HSE06 predicts that As substituting for N (site 1 of 4) in In4Ga3N7 (I-4m2) (14.3% As) has a calculated energy gap between occupied and unoccupied states of 0.000 eV.